- rubidium zirconium selenide Rb$_4$ZrSe$_4$ [P-43m]: GLLB-SC computed E$_{gap}$ 4.88 eV
- GeCrTe$_3$, free-standing 2D crystal, in-plane strain: +1.2%, biaxial: PBE average nearest-neighbor distance ⟨d$_{NN}$⟩ 2.626 Å, height difference Δz between the highest and lowest atoms 3.406 Å, shortest bond length from Ge to its first coordination sphere 2.414 Å, largest Ge–ligand distance in the first coordination shell 2.642 Å
- ordered Mg$_{0.5}$Zn$_{0.5}$O [P3m1], -1% isotropic strain within the (0001) plane: rigid-ion Morse (force field) strain energy E$_s$ 1.210 meV per atom, mean biaxial stress (tension positive) -1.671 GPa
- Janus SnSSe [P3m1]: PBE+D3 hole conductivity effective mass (directional harmonic mean) 0.661 m_e
- lutetium aluminum oxide LuAlO$_3$ [P6$_3$/mmc]: PBE+D3(BJ) hole conductivity effective mass (directional harmonic mean) 1.187 m_e
- ordered Ta$_{0.5}$Nb$_{0.5}$P [Imm2], Imm2 ordering, 50% unlike pairs: PET-OMAD-S (machine-learned potential) total energy with respect to the Imm2 configuration with 17% unlike-atom pairs -2.096 meV per atom
- ordered WS$_{0.75}$Se$_{1.25}$ [Cm], +3% [010] uniaxial strain: PBE+D3(BJ) volume 19.3 A^3/atom
- tantalum niobium molybdenum phosphide TaNbMo$_2$P$_4$ [P3m1]: PBE ΔE$_f$ -0.82 eV atom⁻¹
- Ge8Se3Te5 [Cm], -1.5% biaxial strain in the (001) plane: PET-OMAD-S (machine-learned potential) strain energy E$_s$ 1.976 meV per atom, mean biaxial stress (tension positive) -0.868 GPa
- ScNbSe2Te2 [P-6m2]: PBE+D3(BJ) ΔE$_f$ -0.77 eV atom⁻¹
- barium zirconium titanium oxide Ba$_2$ZrTiO$_6$ [P4/mmm], +3% isotropic strain within the (110) plane: PBE0 computed direct gap E$_g$,dir 4.253 eV
- ruthenium cobalt silicide RuCoSi$_4$ [P4/mmm]: PBE volume 13.9 A^3/atom
- lead germanide Pb$_3$Ge$_5$ [C222]: PBEsol computed E$_{gap}$ 0.00 eV
- WC-type ZrTe, +0.75% isotropic strain within the (0001) plane: PBE average band velocity magnitude at E$_F$ 2.889 10⁵ m/s, strain energy E$_s$ 0.837 meV per atom, mean biaxial stress (tension positive) 0.857 GPa
- NaCl-type GaN: HSE06@PBE computed direct gap E$_g$,dir 3.386 eV [lab value: GaN (P63mc): band gap = 3.44 eV (direct)]
- strontium manganese bismuth oxide SrMn$_2$BiO$_6$ [I4mm], magnetic ordering: ferromagnetic: LDA volume 11.0 A^3/atom
- ordered W$_{0.25}$Mo$_{0.75}$Te$_2$ [P-6m2], +1.2% isotropic strain within the (0001) plane: rev-vdW-DF2 strain energy E$_s$ 3.234 meV per atom, mean biaxial stress (tension positive) 1.742 GPa
- In3AlSb2As2 [C2], -0.8% biaxial strain in the (100) plane: PBEsol volume 29.3 A^3/atom
- ScB$_7$N$_8$ [Cm]: PET-OMAD-S+D3(BJ) (machine-learned potential) ΔE$_f$ -1.21 eV atom⁻¹
- ordered Si$_{0.5}$Ge$_{2.5}$N$_4$ [Pm], -1.5% isotropic strain within the (001) plane: HSE06@PBE computed E$_{gap}$ 4.18 eV
- FeB-type MnB, at 3 gigapascals: PBEsol D(E) averaged from about 0.2 eV below to about 0.2 eV above E$_F$ 0.587 states/eV per atom, spin polarisation in the vicinity of the Fermi level 32.76 %, largest on-site spin moment 1.713 Bohr magnetons
- ordered Hf$_{1.5}$Zr$_{1.5}$N$_2$ [C2/m], ε = +3% along [001], all other strain components zero: PBE computed E$_{gap}$ 0.00 eV
- platinum nickel titanium silicide PtNi$_3$TiSi [P3m1]: SevenNet-l3i5 (machine-learned potential) volume 12.8 A^3/atom
- YScV$_2$Si$_4$S$_4$ [I4mm], under biaxial strain of +2.4% in the (001) plane, other dimensions fixed: LDA D(E) averaged from about 0.4 eV below to about 0.4 eV above E$_F$ 0.492 states/eV per atom